Calculated properties

* non-crystalline In–Ga–Zn oxide with [In]:[Ga]:[Zn] = 10:1:1, O atom (neighbours In at 2.11 Å (which has 5 O), In at 2.15 Å (6 O), In at 2.23 Å (4 O), In at 2.38 Å (6 O); 1.89 Å from the defect) at an O vacancy (charge 0; the missing O was bonded to 3 In; nearest metals In at 2.1 Å, In at 2.2 Å, In at 2.8 Å, In at 3.6 Å and In at 3.6 Å): HSE06 on r²SCAN geometries (remark: such values missed their lab check; a learned potential made the glass; it may ionize in a larger cell; includes a lasting rearrangement of the glass) quadrupole coupling C_Q of ¹⁷O 2.60 MHz, field-gradient asymmetry η 0.79
* non-crystalline In-Ga oxide of metal composition In:Ga = 1:5, O atom (bonded to 1 In and 3 Ga; 2.39 Å from the defect) at an O vacancy (charge 0; the missing O was bonded to 1 In and 2 Ga; nearest metals In at 1.4 Å, Ga at 1.5 Å, Ga at 2.5 Å, In at 3.4 Å and Ga at 3.6 Å): r²SCAN (remark: such values missed their lab check; a learned potential made the glass) quadrupole coupling C_Q of ¹⁷O 3.85 MHz, field-gradient asymmetry η 0.71
* amorphous Ga-Zn oxide (Ga:Zn = 2:1), O atom (bonded to 3 Ga at 1.89 to 2.08 Å), defect-free, quenched sample 7: r²SCAN with semicore states (remark: such values missed their lab check; a learned potential made the glass) quadrupole coupling C_Q of ¹⁷O 5.32 MHz
* Ga2O3 (amorphous), O atom (bonded to 3 Ga; 3.68 Å from the defect) (the lower in coupling of 2 such) at an O vacancy (charge 0; the missing O was bonded to 4 Ga; nearest metals Ga at 2.0 Å, Ga at 2.1 Å, Ga at 2.3 Å, Ga at 2.3 Å and Ga at 3.1 Å): LAK on r²SCAN geometries (remark: such values missed their lab check; a learned potential made the glass) quadrupole coupling C_Q of ¹⁷O 4.73 MHz
* non-crystalline In–Ga–Zn oxide with [In]:[Ga]:[Zn] = 2:1:2, O atom (bonded to 2 In, 1 Ga and 1 Zn; to 1 In, 1 Ga and 1 Zn without the defect; 2.54 Å from the defect) at interstitial H (charge -1; as H on metal; nearest metals Zn at 1.7 Å, Zn at 1.8 Å, In at 3.0 Å, Ga at 3.0 Å and In at 3.2 Å): LAK on r²SCAN geometries (remark: such values missed their lab check; a learned potential made the glass; usually not the lowest form at this charge) quadrupole coupling C_Q of ¹⁷O -3.30 MHz
* non-crystalline In–Ga–Zn oxide with [In]:[Ga]:[Zn] = 4:1:1, O atom (bonded to 3 In and 1 Ga; 2.73 Å from the defect) at an O vacancy (charge +2; the missing O was bonded to 4 In; nearest metals In at 2.0 Å, In at 2.3 Å, In at 2.5 Å, In at 2.6 Å and In at 3.1 Å): LAK on r²SCAN geometries (remark: such values missed their lab check; a learned potential made the glass; includes a lasting rearrangement of the glass) quadrupole coupling C_Q of ¹⁷O 3.60 MHz
* non-crystalline In-Zn oxide of metal composition In:Zn = 1:5, O atom (bonded to 4 Zn; 2.59 Å from the defect) at an O vacancy holding two H (charge 0; as two H on metals; the missing O was bonded to 2 In and 2 Zn; nearest metals Zn at 2.1 Å, Zn at 2.1 Å, In at 2.2 Å, In at 2.8 Å and Zn at 3.2 Å): LAK on r²SCAN geometries (remark: such values missed their lab check; a learned potential made the glass) quadrupole coupling C_Q of ¹⁷O -1.89 MHz
* non-crystalline In–Ga–Zn oxide with [In]:[Ga]:[Zn] = 3:1:2, O atom (bonded to 1 Ga and 3 Zn; 3.26 Å from the defect) at interstitial H (charge -1; as a hydroxyl; nearest metals Ga at 2.6 Å, In at 2.7 Å, In at 2.7 Å, Zn at 2.8 Å and Zn at 2.8 Å): HSE06 on r²SCAN geometries (remark: such values missed their lab check; a learned potential made the glass; metals trap two of the electrons, and in HSE06 such forms are almost never as stable as charge +1; includes a lasting rearrangement of the glass) quadrupole coupling C_Q of ¹⁷O -3.40 MHz
* amorphous In-Ga oxide (In:Ga = 2:1), O atom (bonded to 2 In and 2 Ga; 2.89 Å from the defect) at an O vacancy (charge +2; the missing O was bonded to 3 In and 1 Ga; nearest metals In at 2.3 Å, Ga at 2.4 Å, In at 2.5 Å, In at 3.2 Å and Ga at 3.5 Å): r²SCAN (remark: such values missed their lab check; a learned potential made the glass) quadrupole coupling C_Q of ¹⁷O -5.81 MHz, field-gradient asymmetry η 0.56
* amorphous Ga-Zn oxide (Ga:Zn = 1:2), O atom (bonded to 3 Ga and 1 Zn; 2.68 Å from the defect) at interstitial H (charge -1; as H on metal; nearest metals Ga at 1.6 Å, Ga at 2.4 Å, Zn at 3.0 Å, Zn at 3.2 Å and Zn at 3.3 Å): LAK on r²SCAN geometries (remark: such values missed their lab check; a learned potential made the glass; usually not the lowest form at this charge; includes a lasting rearrangement of the glass) quadrupole coupling C_Q of ¹⁷O 3.43 MHz
* melt-quenched amorphous InGaZnO4 (quench rate 270 K/ps), O atom (bonded to 2 In, 1 Ga and 1 Zn; 3.64 Å from the defect) at interstitial H (charge +1; as a hydroxyl; nearest metals Ga at 2.4 Å, Zn at 2.5 Å, Ga at 3.2 Å, Ga at 3.3 Å and In at 3.4 Å): r²SCAN (remark: such values missed their lab check; a learned potential made the glass) quadrupole coupling C_Q of ¹⁷O 0.99 MHz, field-gradient asymmetry η 0.72
* non-crystalline In–Ga–Zn oxide with [In]:[Ga]:[Zn] = 3:1:1, O atom (bonded to 3 In; 3.08 Å from the defect) at an O vacancy (charge 0; the missing O was bonded to 1 In and 2 Ga; nearest metals In at 1.4 Å, Ga at 1.8 Å, Ga at 2.3 Å, In at 3.5 Å and In at 3.5 Å): LAK on r²SCAN geometries (remark: such values missed their lab check; a learned potential made the glass; it may ionize in a larger cell) quadrupole coupling C_Q of ¹⁷O 3.41 MHz